Calculated properties

We ran DFT (r2SCAN) on an O atom (bonded to 1 Ga and 3 Zn; 3.84 Å from the defect) at an O vacancy holding one H (charge +1; as H on metal; the missing O was bonded to 1 In, 1 Ga and 1 Zn; nearest metals Ga at 2.0 Å, Zn at 2.3 Å, In at 2.7 Å, Zn at 3.3 Å and Zn at 3.5 Å) in a-In–Ga–Zn–O with cation ratio In:Ga:Zn = 1:3:6 (remark: such values missed their lab check; a learned potential made the glass; includes a lasting rearrangement of the glass) and found that its electric quadrupole coupling constant C_Q of the O-17 nucleus is -1.24 MHz and its ηQ is 0.81.

We ran LAK on r2SCAN geometries on Si-doped InP (F-43m, 6.1×10²⁰ cm⁻³, 3.12% of P sites substituted) (neutral dopants in a periodic supercell, lattice constants fixed at the undoped r2SCAN+rVV10 values, without SOC) (remark: not checked against measurements) and found that its carrier group velocity at the Fermi surface divided by that of the pristine host band, corrected for the array's zone folding is 0.99, its retained spectral weight (unfolded band, Fermi surface) is 74 %, its site-projected band weight on Si (Fermi surface) is 8.6 % and its projection of the pristine host band onto the atom the dopant replaces, at the Fermi surface is 2.3 %.

When As on Si's site next to P on Si's site in alpha-quartz SiO2 in P3221 (charge +1, spin 1/2, about C1 symmetry, nucleus: P with 4 O at 1.52 to 1.54 Å, part of the defect, 3.14 Å from the atom with the most spin) is calculated with PBEsol on HSE06 geometries (remark: this charge is never the stable one), the net spin within the atom's Voronoi cell is 0.010 electrons.

We ran transition-state theory on rev-vdW-DF2//r2SCAN+rVV10 on the reaction C6H17N2Si* + H2O → SiMe2(NMe2)2 + OH* at a full inhibitor layer of bis(dimethylamino)dimethylsilane (bound by SiMe2(NMe2)2 → SiC6H17N2* + ½ H2; 2.0 per nm²) on bare Mo(110) surface (10 Pa gas pressure, 1.54 nm² cell) (remark: r2SCAN+rVV10 missed its lab check on layers' densities and losses; includes a rearrangement of the surface; other bonds change too; the loss may only thin the layer) and found that its lg(r_net / s⁻¹) per site, competing pathways excluded, T = 150 °C is -3.2, its lg(r_net / s⁻¹) per site, competing pathways excluded, T = 250 °C is -2.5, its lg(r_net / s⁻¹) per site, competing pathways excluded, T = 350 °C is -2.0 and its lg(r_net / s⁻¹) per site, competing pathways excluded, T = 450 °C is -1.6.

When an O atom (bonded to 4 In; 2.85 Å from the defect) at interstitial H (charge -1; as H on metal; nearest metals Ga at 1.6 Å, Zn at 1.7 Å, In at 3.3 Å, Ga at 3.4 Å and In at 3.4 Å) in low-density non-crystalline InGaZnO4 (mass density 5.24 g/cm³) is calculated with LAK on r2SCAN geometries (remark: such values missed their lab check; a learned potential made the glass; usually not the lowest form at this charge), the electric quadrupole coupling constant C_Q of the O-17 nucleus is 1.87 MHz.

When an ordered monolayer of the phosphonic acid C4H11O3P (R-PO(OH)2 → RPO3* + H2, R = butyl) on pristine Cu(111) (coverage 3.64 molecules nm⁻², 1 per surface cell) is calculated with BEEF-vdW on rev-vdW-DF2 geometries (remark: this kind of calculation missed its lab check; such changes were mostly too negative), the overlayer-induced change in work function ΔW is -0.53 eV.

We ran transition-state theory on HSE06-D3(BJ)//r2SCAN+rVV10 on MoOCl4 adsorbed on clean, unfunctionalized surface of amorphous Al2O3 (lateral cell area: 1.11 nm²) (remark: not checked against measurements; one patch of a glass that a learned potential made; the adsorbed molecule has a nearly broken bond) and found that its kB T² d ln k_des/dT for molecular desorption at 250 °C is 2.36 eV, its log10[k_des,mol (s⁻¹)] at 150 °C is -10.5, its log10[k_des,mol (s⁻¹)] at 250 °C is -5.1, its log10[k_des,mol (s⁻¹)] at 350 °C is -1.5 and its log10[k_des,mol (s⁻¹)] at 450 °C is 1.1.

When the vapor-phase ligand metathesis of Al(C2H5)3 with Al(CH3)3 giving Al(C2H5)2(CH3) and Al(C2H5)(CH3)2 is calculated with ωB97M-V//ωB97X-D3(BJ) (remark: not checked against measurements), the ΔH of reaction at 298 K is -0.4 kJ mol⁻¹, the Gibbs free energy of the products relative to the reactants at 100 °C and 1 bar is -8.7 kJ mol⁻¹, the Gibbs free energy of the products relative to the reactants at 200 °C and 1 bar is -11.1 kJ mol⁻¹, the Gibbs free energy of the products relative to the reactants at 300 °C and 1 bar is -13.5 kJ mol⁻¹ and the Gibbs free energy of the products relative to the reactants at 400 °C and 1 bar is -15.9 kJ mol⁻¹.

We ran RPBE on an O vacancy near the interface of amorphous HfO2 on amorphous Al2O3 (5.0 Å into the amorphous Al2O3 from interface 1, total charge 0, reaction: the O vacancy + H2 → 2 H on its cations) (remark: one path at one site in one model; may include a change elsewhere in the stack; not checked against measurements) and found that its initial-state energy, EIS, with the lone neutral site and H2 in the gas phase as the energy zero is 3.40 eV, its ETS relative to neutral site + H2(g) is 4.19 eV and its FS energy referenced to the separated reactants, neutral site and gas-phase H2 is 0.41 eV.

When C on N's site next to C on Si's site in beta-Si3N4 in P63/m (charge +2, spin 1/2, on the N site with 3 Si at a mean 1.73 Å, about Cs symmetry, nucleus: C with 1 N at 1.44 Å, 1 C at 1.47 Å and 1 Si at 1.95 Å, part of the defect and with the most spin) is calculated with r2SCAN on HSE06 geometries, the net spin within the atom's Voronoi cell is 0.766 electrons.

When the sublimation Zn2(C5H15N2Si)2(Et)2(s) → Zn2(C5H15N2Si)2(Et)2(g) (C5H15N2Si has SMILES CN(C)[N-][Si](C)(C)C) (molecular crystal, space group P-1, 1 formula unit per primitive cell, an ordered model of a disordered crystal) is calculated with r2SCAN+rVV10//rev-vdW-DF2 (remark: the same calculation in rev-vdW-DF2 missed its lab check on differences between like compounds), the static-lattice sublimation energy is 131.8 kJ mol⁻¹ and the heat of sublimation at 298 K (approximated as static energy − 2RT) is 126.8 kJ mol⁻¹.

When an O atom (bonded to 2 Ga and 1 Zn; to 1 In, 2 Ga and 1 Zn without the defect; 3.10 Å from the defect) at interstitial H (charge -1; as a hydroxyl; nearest metals Ga at 2.4 Å, Zn at 2.5 Å, In at 3.1 Å, Ga at 3.4 Å and Zn at 3.7 Å) in a-In–Ga–Zn–O with cation ratio In:Ga:Zn = 1:3:2 is calculated with LAK on r2SCAN geometries (remark: such values missed their lab check; a learned potential made the glass; it may ionize in a larger cell; metals trap two of the electrons, and in HSE06 such forms are almost never as stable as charge +1), the electric quadrupole coupling constant C_Q of the O-17 nucleus is -5.31 MHz.

When a Zn atom (bonded to 5 O; to 4 O without the defect; 3.81 Å from the defect) at an O vacancy (charge +2; the missing O was bonded to 1 In and 3 Zn; nearest metals In at 2.3 Å, Zn at 2.4 Å, Zn at 2.5 Å, Zn at 2.7 Å and Zn at 3.3 Å) in In-Zn-O in the amorphous phase (In:Zn at. ratio 1:2) is calculated with DFT (r2SCAN) (remark: such values missed their lab check; a learned potential made the glass), the electric quadrupole interaction constant C_Q(⁶⁷Zn) is -9.7 MHz and the ηQ is 0.89.

We ran PBEsol ΔSCF on r2SCAN+rVV10 geometries on a C atom (bonded to 3 H and C; the higher in binding energy of 2 such) of intact adsorbed iPrOH on amorphous HfO2 with 6.7 OH groups/nm² (adsorbate coverage of 0.84 per nm²) (remark: its lab check passed, but had no case like this; one small patch, and a learned potential made the glass) and found that its binding energy Eb of the carbon 1s level with respect to the vacuum level of the surface without adsorbates (calibrated to one measured line) is 289.81 eV.

We ran ωB97X-D3(BJ) on gaseous Hf(OiPr)2⁻ (doublet, anion of: diisopropoxohafnium) and found that its ZPVE is 5.299 eV.

We ran r2SCAN+rVV10 on Co-doped monoclinic HfO2 (P21/c) with Co on 3.12% of cation sites and charge-compensating vacancies on 1.56% of O sites (fully relaxed, single Hf31CoO63 SQS) and found that its mean Born effective charge on Co atoms is 2.23 e, its mean Born effective charge on Hf atoms is 5.12 e and its mean Born effective charge on O atoms is -2.55 e.

When an O atom (bonded to 1 In, 1 Ga and 2 Zn at 1.88 to 2.53 Å) in a-In–Ga–Zn–O with cation ratio In:Ga:Zn = 5:1:6 (non-defective cell, melt-quench realization 3) is calculated with LAK on r2SCAN geometries (remark: such values missed their lab check; a learned potential made the glass), the electric quadrupole coupling constant C_Q of the O-17 nucleus is 3.09 MHz.

We ran DFT (r2SCAN) on interstitial H in amorphous In-Ga oxide (In:Ga = 2:1) (charge -1, as a hydroxyl whose O is bonded to In at 2.10 Å, In at 2.17 Å, with the next O 2.09 Å from H) (remark: a learned potential made the glass; this method's wavenumbers just missed their lab check) and found that its harmonic ν(O-H) is 3721 1/cm, its O–H bond length is 0.966 angstrom and its Bader charge on H is 0.56 e.

We ran r2SCAN+rVV10 on Mg in place of Zn at the 180° domain wall on (21-30) in wurtzite ZnO (an IDB* with a kink every 2½ cells, whose step moves those kinks, charge 0, one defect per 89 Å² of wall) and found that its shortest bond distance around Mg at the energetically preferred domain-wall site is 1.94 angstrom, its Bader partial charge of the magnesium atom at its most favorable site at the domain wall is 1.74 e, its smallest Mg bond length, lower-energy domain is 1.96 angstrom and its Bader atomic charge of Mg in the domain where it is most stable is 1.74 e.

We ran ωB97M-V//ωB97X-D3(BJ) on gaseous HfF4(CO) (name: carbonyltetrafluorohafnium) (remark: not checked against measurements; DFT may falsely share the charge between the ion's pieces) and found that its adiabatic ionization energy (AIE) with the cation as a loose complex of fragments is 12.44 eV.

We ran hybrid DFT (HSE06) on the Zn_Si-Cu_i complex in elemental silicon (+1 charge state, spin-1, near-C_3v symmetry) (remark: the ground state is unsure; probably depends on the cell's size) and found that its net spin magnetization summed over all Cu sites is 0.09 electrons, its net spin magnetization summed over all Si sites is 1.72 electrons and its net spin magnetization summed over all Zn sites is 0.19 electrons.

When Sn_In in cubic indium sesquioxide (In site with S6 symmetry, charge state +1, free-carrier scattering neglected, defect concentration 1 × 10²⁰ cm⁻³) is calculated with PBEsol (partly with r2SCAN force constants) + T-matrix and Boltzmann transport (remark: the same calculation in r2SCAN missed its lab check on dopants that give free carriers; the defect's scattering is probably a little low), the κL (300 K, defect IFC perturbation only) is 12.6 W/m-K.

When OH adsorbed on Al/Ni-terminated NiAl(110) is calculated with RPBE//rev-vdW-DF2 (remark: the same calculation in rev-vdW-DF2 missed its lab check), the formation energy ΔEf with respect to gaseous H2O and H2 is -0.25 eV.

When a Pca2_1 Hf0.5Zr0.5O2 (010) slab in vacuum (4 cation layers) (Ps along c, interleaved Hf and Zr atomic layers, double-sided H2O adsorption, 2 per side per 27 Å² cell) is calculated with one-shot HSE06 on r2SCAN+rVV10 orbitals and geometries (remark: not checked against measurements), the relative energy (references: bulk monoclinic P21/c and free H2O, 0 K) is 55.1 meV per cation and the E_rel of the parent crystal (reference: bulk monoclinic P21/c) is 66.1 meV per cation.

We ran r2SCAN+rVV10//rev-vdW-DF2 on the reaction Rh(acac)(CO)2* → Rh(acac)(CO)* + CO* on Si-terminated MnP-type RhSi(011) (axes b < a < c) (acac: acetylacetonate) (remark: this method puts whole depositions too far uphill) and found that its energy change of the surface reaction, each species adsorbed on its own is -0.23 eV.

When an ordered monolayer of the thiol C8H18S (R-SH → RS* + ½ H2, R = octyl) on pristine Co(0001) (coverage 4.76 molecules nm⁻², 1 per surface cell) is calculated with rev-vdW-DF2 (remark: not checked against measurements), the average reaction energy per adsorbate (uncoated surface and gas as reference, negative = favourable) is -2.31 eV, the monolayer formation energy per unit area from the uncoated surface and the gas (negative if favourable) is -11.0 eV/nm² and the work function of the bare surface is 5.22 eV.

When Cl at the Σ5 (001) twist grain boundary in fcc Ir (one solute atom per 0.74 nm²) is calculated with RPBE (remark: only its sign in r2SCAN was checked against measurements), the Δ(2γ_int) per solute atom in the Rice-Wang model, solute in the as-cleaved position (negative = embrittling) is -4.01 eV.

We ran DLPNO-CCSD(T)/CBS//B3LYP-D4 plus ωB97M-V/SMD solvation on aqueous-phase H2O2 oxidation of the Si-H bond in SiF3-H (3 more waters included explicitly, 1 mol dm⁻³ etchant, oxidation proceeds stepwise) (remark: this method missed its lab check; no saddle was found, so a constrained structure stands in for it; in ωB97M-V/SMD it lies below a neighboring minimum, so is no barrier from that side) and found that its Gibbs energy of activation for TS1 measured from the separated reactants (Si-O formation and H transfer, 25 °C) is 31.5 kJ mol⁻¹.

We ran ωB97M-V/C-PCM//B3LYP-D4 on F⁻-induced Ti–O bond scission in the TiO2 model cluster TiF3-OTi(OH)3 in water (pathway with the entering group first bound to the metal, at 1 M etchant with 3 more explicit waters) (remark: this method missed its lab check; includes the metal's uptake of water; the metal may hold too few waters; forms with a further bridge, which can be much lower, were left out) and found that its relative Gibbs energy of the pre-reactive complex (25 °C, separated reactants as zero) is -48.7 kJ mol⁻¹, its Gibbs energy of activation for TS1 measured from the separated reactants (Ti-F formation and H transfer, 25 °C) is -23.1 kJ mol⁻¹, its free energy of intermediate 1 (bond not yet cleaved, new ligand other than water bound to the metal) at 25 °C with respect to the separated reactants is -89.4 kJ mol⁻¹, its G(TS2, 3 H transfers) − G(separated reactants) at 25 °C is -32.7 kJ mol⁻¹, its free energy of intermediate 2, with the bond unbroken and a new non-aqua ligand on the metal centre, relative to the isolated reactants at 25 °C is -72.6 kJ mol⁻¹ and its relative Gibbs energy of TS3 (Ti-O scission, 25 °C, separated reactants = 0) is -38.5 kJ mol⁻¹.

When the reaction Si-N + H2 → Si-H + H-N of one molecule with one Si-N bond in amorphous hydrogenated silicon nitride (SiN:H) with 20 atomic percent hydrogen (simulation cell Si44N62H26) (TS, one representative scissile bond (originally 1.71 Å), attacked Si centre bound to 4 N, leaving-group N bound to 3 Si at 117° and 126° to the scissile bond) is calculated with r2SCAN+rVV10 (remark: the glass is a bond-switching model; the attacked bond doesn't fully break), the atoms-in-molecules (AIM) charge on the Si undergoing attack is 3.08 e, the net atomic charge of the leaving N from Bader analysis is -2.15 e, the Bader charge on the attacking H atom of the molecule is -0.60 e and the atoms-in-molecules (AIM) net charge of the transferred hydrogen is 0.41 e.

We ran ωB97M-V//ωB97X-D3(BJ) on the gas-phase dissociative electron attachment e⁻ + SbH(NHMe)2 → SbH(NHMe)⁻ + NHMe (remark: not checked against measurements) and found that its Eth (thermochemical, 0 K) is 1.33 eV.

We ran r2SCAN+rVV10 on antipolar orthorhombic (Pbca) Hf0.5Zr0.5O2 with La on 3.12% of the cation sites, Ga on 3.12% of the cation sites and compensating vacancies on 1.56% of the O sites (stress-free, one quasi-random Hf15Zr15LaGaO63 cell) and found that its mean La charge state from Bader partitioning, positive for electron loss is 2.13 e, its mean Hf charge state from Bader partitioning, positive for electron loss is 2.72 e, its mean Zr charge state from Bader partitioning, positive for electron loss is 2.69 e, its mean Ga charge state from Bader partitioning, positive for electron loss is 2.01 e and its mean O charge state from Bader partitioning, positive for electron loss is -1.35 e.